* trigonal TiSiC$_{2}$ (space group No. 156), +2% isotropic strain within the (0001) plane: DFT-LDA energy relative to the unstrained cell 10.90 meV/atom, mean in-plane stress, positive in tension 7.455 GPa
* tetragonal NbWMoSi$_{6}$ (space group No. 107): DFT (r2SCAN) calculated band gap 0.00 eV
* trigonal WMoN$_{2}$ (space group No. 156), -1% isotropic strain within the (0001) plane: DFT (PBE) lattice constant a 5.675 Å, lattice constant c 5.757 Å, density 12.73 g/cm³, mean distance to the nearest neighbour 2.154 Å, shortest distance from N to its first shell of neighbours 2.137 Å, longest distance from N to its first shell of neighbours 2.229 Å
* tetragonal YCd$_{4}$SbO$_{4}$ (space group No. 123): SevenNet-l3i5 (machine-learned potential) (remark: without LO-TO splitting) highest zone-center phonon 420 cm⁻¹
* orthorhombic Ba$_{3}$HfTi$_{2}$O$_{9}$ (space group No. 25), [010] axis strained uniaxially by -0.8%: DFT (r2SCAN) longest distance from O to its first shell of neighbours 2.092 Å, mean transverse strain 0.242 %
* orthorhombic Fe$_{2}$AsSb (space group No. 38), +3% isotropic strain within the (001) plane: DFT (PBE) density of states within about 0.4 eV of the Fermi level 1.009 states/eV per atom, spin polarisation near the Fermi level -39.95 %, largest spin moment on one atom 1.539 μB
* MgCdAs2O7 (space group C2): MACE-MPA-0 (machine-learned potential) (remark: without LO-TO splitting) highest zone-center phonon 866 cm⁻¹
* cubic CoFe (space group No. 221): DFT (PBEsol) formation energy -0.03 eV per atom
* HfZr3Se8 (space group C2/m): DFT (PBEsol) formation energy -1.09 eV per atom
* tetragonal Ga$_{2}$PBr (space group No. 123): DFT (PBEsol) calculated band gap 0.00 eV
* rhombohedral Pb$_{2}$Sn$_{2}$S$_{3}$Se (space group No. 160), [0001]–[1$\bar{1}$00] shear strain: +5.4%: hybrid DFT (HSE06) calculated band gap 0.53 eV
* orthorhombic LiGaAsCl (space group No. 24): DFT (PBE) hole mass (harmonic mean over directions) 0.754 m_e, shear modulus (Hill average) 11.39 GPa, Young's modulus (Hill average) 29.88 GPa, Poisson's ratio (Hill average) 0.312, longitudinal speed of sound in a polycrystal 3.558 km/s
* tetragonal Bi$_{2}$RuCoO$_{6}$ (space group No. 123): LDA+U density of states within about 0.2 eV of the Fermi level 0.554 states/eV per atom, spin polarisation near the Fermi level -45.22 %, largest spin moment on one atom 2.866 μB
* monoclinic B$_{3}$N$_{2}$P (space group No. 8), [010] axis strained uniaxially by -2.4%: GFN1-xTB (tight binding) (remark: doubtful) hole mass (harmonic mean over directions) 0.653 m_e
* monoclinic Au$_{9}$InSn$_{2}$ (space group No. 3), +2.4% isotropic strain within the (001) plane: DFT (r2SCAN) volume 19.1 Å³ per atom
* trigonal Sn$_{2}$Ge$_{5}$Si (space group No. 156), -1.6% isotropic strain within the (0001) plane: DFT (PBEsol) lattice constant a 4.075 Å, lattice constant c 13.72 Å, density 5.290 g/cm³, mean distance to the nearest neighbour 2.478 Å, shortest distance from Ge to its first shell of neighbours 2.418 Å, longest distance from Ge to its first shell of neighbours 2.645 Å
* diantimony tritelluride, ultrathin sheet, +4% in-plane uniaxial strain perpendicular to the shortest lattice vector: HSE06@PBE ionization energy 4.92 eV
* CdHgZr2S6 (space group R32): DFT-LDA (remark: doubtful) hole mass (harmonic mean over directions) 0.831 m_e
* orthorhombic CoNi$_{7}$Al$_{8}$ (space group No. 47), +1% isotropic strain within the (001) plane: LAK density of states within about 0.4 eV of the Fermi level 0.409 states/eV per atom, spin polarisation near the Fermi level -9.59 %, largest spin moment on one atom 1.240 μB
* trigonal MgZn$_{2}$O$_{3}$ (space group No. 156), -3% isotropic strain within the (10$\bar{1}$0) plane: DFT (PBEsol) volume 11.5 Å³ per atom
* rhombohedral Li$_{4}$GaBSb$_{2}$ (space group No. 166), 6 GPa: DFT (PBEsol) density of states within about 0.4 eV of the Fermi level 0.227 states/eV per atom
* HfSnSi2O8 (space group Pmmm): DFT (PBE) formation energy -2.29 eV per atom
* tetragonal Ba$_{2}$MnFeO$_{6}$ (space group No. 123), +3% isotropic strain within the (001) plane: DFT (PBEsol) lattice constant a 4.003 Å, lattice constant c 7.606 Å, density 6.558 g/cm³, mean distance to the nearest neighbour 2.108 Å, shortest distance from Ba to its first shell of neighbours 2.760 Å, longest distance from Ba to its first shell of neighbours 2.831 Å
* SnBiSbTe$_{4}$, ultrathin sheet, both in-plane lattice constants changed by +3%: MACE-MPA-0 (machine-learned potential) energy relative to the unstrained cell 10.31 meV/atom, mean in-plane stress, positive in tension 2.173 N/m
* rhombohedral HgZnTe$_{2}$ (space group No. 160), +2.4% isotropic strain within the (0001) plane: DFT (PBEsol) lattice constant a 4.554 Å, lattice constant c 21.47 Å, density 6.731 g/cm³, mean distance to the nearest neighbour 2.699 Å, shortest distance from Te to its first shell of neighbours 2.629 Å, longest distance from Te to its first shell of neighbours 2.811 Å
* 3C-SiC (space group F-43m), at 12 GPa: PET-OMat-S (machine-learned potential) enthalpy relative to the P63mc (form 1) structure -6.63 meV/atom
* monoclinic Sc$_{3}$InGaN$_{5}$ (space group No. 8), +1.2% isotropic strain within the (001) plane: PET-OMat-S (machine-learned potential) energy relative to the unstrained cell 3.279 meV/atom, mean in-plane stress, positive in tension 3.688 GPa
* indium(II) sulfide, ultrathin sheet: DFT (PBEsol) mean distance to the nearest neighbour 2.517 Å, height between the outermost atoms 5.158 Å, lattice constant a 3.842 Å, mean distance from the S site to its 3 nearest neighbours 2.517 Å
* tetragonal YInN$_{2}$ (space group No. 141): SevenNet-l3i5 (machine-learned potential) (remark: without LO-TO splitting) highest zone-center phonon 489 cm⁻¹
* NaBiTi2O6 (space group R3): DFT (PBEsol) hole mass (harmonic mean over directions) 2.179 m_e
* orthorhombic RuNbO$_{4}$ (space group No. 65), fixed VNbO$_{4}$ cell: DFT (PBEsol) density of states within about 0.2 eV of the Fermi level 0.542 states/eV per atom, spin polarisation near the Fermi level -32.95 %, largest spin moment on one atom 0.675 μB
* orthorhombic Sn$_{2}$ZnO$_{3}$ (space group No. 71): MACE-MPA-0 (machine-learned potential) volume 16.5 Å³ per atom